Calculated properties

Within r²SCAN+rVV10, Ni2SiO4 (Fd-3m) is found to have a net moment of 0.6 μB per atom. CuAu-ordered CuGaS2 (P-4m2) was studied in WC, where its elastic constant C13 equals 73.80 GPa, its elastic constant C33 equals 118.2 GPa, its elastic constant C44 equals 48.34 GPa, its Poisson's ratio (Hill average) equals 0.324, its longitudinal speed of sound in a polycrystal equals 5.539 km/s and its transverse speed of sound in a polycrystal equals 2.828 km/s.